Computed values

Task: estimate the r2SCAN shifted to the HSE06 gap result for AsCsF6Rb2 (#14).
Answer: refractive index in the long-wavelength limit 1.55, ε_∞ 2.41, real part of the complex refractive index at 589 nm 1.57, long-wavelength birefringence 0.006, 589 nm birefringence 0.007 and Abbe number V_d 41

Q: What does r2SCAN+rVV10 shifted to the HSE06 gap give for PrRb3S6Tb2 (#12)?
A: The refractive index in the long-wavelength limit is 2.16, the ε_∞ is 4.65, the real part of the complex refractive index at 589 nm is 2.26, the long-wavelength birefringence is 0.098, the 589 nm birefringence is 0.124 and the Abbe number V_d is 15.

Task: estimate the r2SCAN+rVV10 shifted to the HSE06 gap result for DySe6Tl3Tm2 (#12).
Answer: refractive index in the long-wavelength limit 2.74, ε_∞ 7.49, real part of the complex refractive index at 589 nm 2.98, long-wavelength birefringence 0.111, 589 nm birefringence 0.143 and direct-transition absorption onset at α = 1 × 10⁴ cm⁻¹ 2.96 eV

Task: estimate the r2SCAN shifted to the HSE06 gap result for MnAl2SeS3 (P1).
Answer: refractive index in the long-wavelength limit 2.18, ε_∞ 4.75, real part of the complex refractive index at 589 nm 2.26, long-wavelength birefringence 0.025, 589 nm birefringence 0.028 and Abbe number V_d 21

Task: estimate the r2SCAN+rVV10 shifted to the HSE06 gap result for BaFK2Sb (#123).
Answer: refractive index in the long-wavelength limit 2.55, ε_∞ 6.53, real part of the complex refractive index at 589 nm 2.78, long-wavelength birefringence 0.409, 589 nm birefringence 0.153 and direct-transition absorption onset at α = 1 × 10⁴ cm⁻¹ 1.17 eV

Q: What does r2SCAN+U shifted to the HSE06 gap give for F7NiRb3 (#127)?
A: The refractive index in the long-wavelength limit is 1.59, the ε_∞ is 2.53, the real part of the complex refractive index at 589 nm is 1.62, the long-wavelength birefringence is 0.002, the 589 nm birefringence is 0.004 and the Abbe number V_d is 21.

Q: What does r2SCAN+U+rVV10 shifted to the HSE06 gap give for Br12Mo2W (#162)?
A: The refractive index in the long-wavelength limit is 2.56, the ε_∞ is 6.57, the real part of the complex refractive index at 589 nm is 2.43, the long-wavelength birefringence is 0.047, the 589 nm birefringence is 0.198 and the direct-transition absorption onset at α = 1 × 10⁴ cm⁻¹ is 1.32 eV.

Q: What does r2SCAN+U shifted to the HSE06 gap give for Cl4Li2V (#65)?
A: The refractive index in the long-wavelength limit is 1.75, the ε_∞ is 3.06, the real part of the complex refractive index at 589 nm is 1.77, the long-wavelength birefringence is 0.028, the 589 nm birefringence is 0.032 and the Abbe number V_d is 48.

Q: What does r2SCAN+U shifted to the HSE06 gap give for F5Tl2V (#15)?
A: The refractive index in the long-wavelength limit is 1.77, the ε_∞ is 3.13, the real part of the complex refractive index at 589 nm is 1.80, the long-wavelength birefringence is 0.053, the 589 nm birefringence is 0.058 and the Abbe number V_d is 36.

Q: What does r2SCAN shifted to the HSE06 gap give for O6TeThTl2 (#225)?
A: The refractive index in the long-wavelength limit is 2.22, the ε_∞ is 4.91, the real part of the complex refractive index at 589 nm is 2.29, the Abbe number V_d is 22, the direct-transition absorption onset at α = 1 × 10⁴ cm⁻¹ is 3.40 eV and the theoretical excess of the optical onset over the energy gap is 0.01 eV.

Task: estimate the r2SCAN+rVV10 shifted to the HSE06 gap result for Cl3IIn4 (#65).
Answer: refractive index in the long-wavelength limit 2.46, ε_∞ 6.06, real part of the complex refractive index at 589 nm 2.79, long-wavelength birefringence 0.019, 589 nm birefringence 0.032 and direct-transition absorption onset at α = 1 × 10⁴ cm⁻¹ 1.70 eV

Task: estimate the r2SCAN+rVV10 shifted to the HSE06 gap result for Se6Sm2Tl3Tm (#12).
Answer: refractive index in the long-wavelength limit 2.74, ε_∞ 7.53, real part of the complex refractive index at 589 nm 3.01, long-wavelength birefringence 0.076, 589 nm birefringence 0.098 and direct-transition absorption onset at α = 1 × 10⁴ cm⁻¹ 2.75 eV